First-principles data

| crystal | case | theory | remark | result |
|---|---|---|---|---|
| Si nitride Si-N bond cleavage by OH⁻ (Si(NH2)2(OH)-NHSiH3 cluster, aqueous phase) | 6 further explicit waters, etchant at 1 mol/L, associative path | ωB97M-V/SMD//B3LYP-D4 | this method missed its lab check; in ωB97M-V/SMD it lies below a neighboring minimum, so is no barrier from that side | Gibbs energy of the third transition state relative to the separated reactants (H transfer, 25 °C) -0.1 kJ/mol |
| the aqueous cleavage of the Si-Ge bond of SiF3-Ge(GeH3)3 (a cluster model of SiGe) by HF2⁻ | 3 further explicit waters, etchant at 1 mol/L, associative path | PBE0-D3(BJ)/SMD//B3LYP-D4 | this method missed its lab check; the vibrations don't confirm a saddle | Gibbs energy of the third transition state relative to the separated reactants (Si-Ge breaks, 25 °C) 11.3 kJ/mol |
| reaction Si(OH)3-SiH(SiH3)2 + HF (Si-Si cleavage, aqueous, Si cluster model) | 3 further explicit waters, etchant at 1 mol/L, associative path | r2SCAN-D4/SMD//B3LYP-D4 | this method missed its lab check; in ωB97M-V/SMD it lies below a neighboring minimum, so is no barrier from that side | Gibbs energy of the third transition state relative to the separated reactants (H transfer, 25 °C) 20.0 kJ/mol |
| the aqueous cleavage of the Si-Ge bond of SiH(OH)2-GeH3 (a cluster model of SiGe) by HF2⁻ with NH4⁺ | 3 further explicit waters, etchant at 1 mol/L, its parts already together, associative path | r2SCAN-D4/SMD//B3LYP-D4 | this method missed its lab check; in ωB97M-V/SMD it lies below a neighboring minimum, so is no barrier from that side | Gibbs energy of the third transition state relative to the separated reactants (H transfer, 25 °C) 3.7 kJ/mol |
| aqueous cleavage of the Si-Si bond of Si(OH)3-SiH2PH2 (a cluster model of phosphorus-doped silicon) by HF2⁻ | 3 further explicit waters, etchant at 1 mol/L, associative path | ωB97M-V/C-PCM//B3LYP-D4 | this method missed its lab check; in ωB97M-V/SMD it lies below a neighboring minimum, so is no barrier from that side | Gibbs energy of the third transition state relative to the separated reactants (H transfer, 25 °C) 27.7 kJ/mol |
| the aqueous cleavage of the Si-Sb bond of SiH2(OH)-SbH2 (a cluster model of antimony-doped silicon) by HF2⁻ with NH4⁺ | 3 further explicit waters, etchant at 1 mol/L, its parts already together, associative path | LC-ωPBE-D3(BJ)/SMD//B3LYP-D4 | this method missed its lab check; in ωB97M-V/SMD it lies below a neighboring minimum, so is no barrier from that side | Gibbs energy of the third transition state relative to the separated reactants (H transfer, 25 °C) 30.7 kJ/mol |
| Si-Ge bond breaking by HF(aq) in SiGe modeled as a SiH2(GeH3)-GeH3 cluster | 6 further explicit waters, etchant at 1 mol/L, associative path | PBE0-D3(BJ)/SMD//B3LYP-D4 | this method missed its lab check; in ωB97M-V/SMD it lies below a neighboring minimum, so is no barrier from that side | Gibbs energy of the third transition state relative to the separated reactants (H transfer, 25 °C) 93.9 kJ/mol |
| attack of HF(aq) that breaks the Si–N bond of Si(NH2)(OH)2-N(SiH3)2 (a cluster representing silicon nitride) | 3 further explicit waters, etchant at 1 mol/L, associative path | PBE0-D3(BJ)/SMD//B3LYP-D4 | this method missed its lab check; in ωB97M-V/SMD it lies below a neighboring minimum, so is no barrier from that side | Gibbs energy of the third transition state relative to the separated reactants (H transfer, 25 °C) 35.8 kJ/mol |
| Si nitride Si-N bond cleavage by HF2⁻ (Si(NHSiH3)F2-NHSiH3 cluster, aqueous phase) | 3 further explicit waters, etchant at 1 mol/L, associative path | ωB97M-V/SMD//B3LYP-D4 | this method missed its lab check | Gibbs energy of the third transition state relative to the separated reactants (Si-O forms, 25 °C) 21.7 kJ/mol; Gibbs energy of the fourth intermediate relative to the separated reactants (adduct, 25 °C) 0.8 kJ/mol; Gibbs energy of the fourth transition state relative to the separated reactants (Si-N breaks and H transfer, 25 °C) 5.4 kJ/mol |
| the aqueous cleavage of the Si-N bond of SiF3-N(CH3)SiH3 (a cluster model of SiCN) by water | 3 further explicit waters, in pure water, associative path | ωB97M-V/C-PCM//B3LYP-D4 | this method missed its lab check; no saddle was found, so a constrained structure stands in for it | Gibbs energy of the third transition state relative to the separated reactants (Si-N breaks, 25 °C) -11.8 kJ/mol |